Simulation summary

Q: What does LDA give for Hf3SnS8 (#10)?
A: The average electron effective mass is 0.38 m_0.

Q: What does PBEsol give for ZrNb2Ti3Ge2Si (#38)?
A: The electronic density of states near the Fermi level (within about 0.4 eV) is 0.554 states/eV per atom and the energy of mixing ΔE_mix (reference states: Zr3Ti3Ge2Si and Nb3Ti3Ge2Si, both in space group P-62m) is -11.38 meV atom⁻¹.

Task: estimate the PBEsol result for Ta3V3Pt2 (#155).
Answer: E_form -0.41 eV/atom

Q: What does vdW-DF-cx give for Hf2Ta4NbC7 (#107)?
A: The electronic density of states near the Fermi level (within about 0.4 eV) is 0.294 states/eV per atom.

Q: What does LDA give for the (11-20) surface of Ta2CN (#187) (7.4 Å film) (remark: doubtful: it includes the strain energy of another functional's geometry)?
A: The surface energy σ is 3.35 J/m2.

Task: estimate the PBEsol result for the (11-20) surface of PtAg3 (#166) (7.0 Å film).
Answer: E_vac − E_F 4.50 eV

Task: estimate the LDA result for the (110) surface of NbCr (Pm-3m) (6.5 Å film).
Answer: E_vac − E_F 4.42 eV

Q: What does HSEsol give for the (11-20) surface of MnRh3Ga2 (#164) (6.3 Å film)?
A: The E_vac − E_F is 4.69 eV.

Q: What does r²SCAN give for LaPtPdIn (#186)?
A: The unit-cell parameter a is 4.643 Å, the cell parameter along the c axis is 9.444 Å, the D_calc is 10.46 g/cm^3, the average distance from each atom to its closest neighbor is 2.860 Å and the shortest interatomic distance is 2.775 Å.

Q: What does HSE03 give for an Al substitutional on Si (site 1 of 2) in Ca3Ni4Si4N3 (#139) (12.5% Al)?
A: The electronic density of states near the Fermi level (within about 0.4 eV) is 0.195 states/eV per atom.

Task: estimate the r²SCAN result for a Ta substitutional on Zr in ScZrAl (#107) (1 in 9).
Answer: ΔE_sub 0.67 eV

Task: estimate the PBEsol result for Au7Cu2 (#189) (remark: doubtful).
Answer: electronic density of states near the Fermi level (within about 0.4 eV) 0.327 states/eV per atom

Q: What does HSE06 give for the (010) surface of Ga3Al2PAs4 (Cm) (6.0 Å film)?
A: The average distance from each atom to its closest neighbor is 2.406 Å, the film thickness (nucleus to nucleus) is 4.501 Å and the shortest interatomic distance is 2.324 Å.

Q: What does r²SCAN give for the (11-20) surface of PtNiAl3 (#156) (8.2 Å film)?
A: The electronic density of states near the Fermi level (within about 0.2 eV) is 0.342 states/eV per atom.

Task: estimate the PBEsol result for Ni substituting for Mn in V3Mn2Fe (P4/mmm) (1 in 8).
Answer: electronic density of states near the Fermi level (within about 0.4 eV) 0.986 states/eV per atom, spin polarisation near the Fermi level 14.50 %, net spin magnetisation per cell 1.921 μ_B and largest atomic spin magnetic moment 0.611 μ_B

Q: What does LDA give for TiFePt2 (#139)?
A: The magnetization M is 0.59 μB/atom.

Q: What does MS1 give for TiPd5Sb (P4/mmm)?
A: The electronic density of states near the Fermi level (within about 0.4 eV) is 0.603 states/eV per atom.

Task: estimate the PET-OMat-S (machine-learned potential) result for ZrAuGa (#216).
Answer: compression modulus 120 GPa

Q: What does PBEsol give for the (110) surface of Pd3Se4 (#12) (10.9 Å film)?
A: The electronic density of states near the Fermi level (within about 0.2 eV) is 0.472 states/eV per atom.

Q: What does HSE06 give for the (100) surface of CoNiInSb (#4) (19.4 Å film)?
A: The E_vac − E_F is 4.44 eV.

Q: What does HISS give for a (001) film of Ag4Cu (about 11 Å thick ({103} on the underlying tetragonal axes), with Zn for the outermost Ag)?
A: The calculated bandgap energy is 0.00 eV.

Q: What does HSEsol give for SnGeSi (#164)?
A: The electronic density of states near the Fermi level (within about 0.4 eV) is 0.173 states/eV per atom.

Q: What does r²SCAN give for LaAu4Ag2 (#139)?
A: The electronic density of states near the Fermi level (within about 0.4 eV) is 0.445 states/eV per atom.

Task: estimate the r²SCAN result for a Zr substitutional on Ti (6-fold site) in Ti3Ni4Si4 (#12) (1 in 9).
Answer: unit-cell parameter a 7.318 Å, b 12.15 Å, cell parameter along the c axis 3.709 Å, ⟨d_NN⟩ (dopant site, 6-fold coordination) 2.709 Å and relative change in volume per atom 1.021 %

Q: What does HISS give for SrLa2P (#160)?
A: The calculated bandgap energy is 0.00 eV.

Task: estimate the BLYP result for a Si substitutional on As (site 1 of 4) in In5AlN2As4 (#156) (1 in 12).
Answer: electronic density of states near the Fermi level (within about 0.4 eV) 0.135 states/eV per atom

Q: What does rVV10 give for a Re substitutional on Sb (site 1 of 2) in hexagonal GeSb4Te7 (#164) (1 in 12)?
A: The calculated electronic gap between occupied and empty levels is 0.000 eV.

Q: What does r²SCAN give for GdTl9Te6 (#87)?
A: The largest atomic spin magnetic moment is 6.782 μ_B.

Task: estimate the vdW-DF-C09 result for the (001) surface of ZnVO3 (#2) (10.0 Å film).
Answer: magnetization M 0.20 μB/atom

Q: What does evGW@r2SCAN give for stannite-type Cu2ZnGeS4?
A: The calculated largest spacing between adjacent energy levels near the Fermi level is 1.214 eV and the calculated electronic gap between occupied and empty levels is 1.214 eV.
In experiments on Cu2ZnGeS4 (I-42m), the band gap is 2.25 eV (stannite, 300 K, direct).

Task: estimate the r²SCAN result for the (11-20) surface of BaPd2Ge (P63/mmc) (10.9 Å film).
Answer: E_vac − E_F 3.15 eV

Q: What does r²SCAN give for the (110) surface of Ba2Sn3O8 (#12) (11.4 Å film)?
A: The surface energy σ is 0.86 J/m2.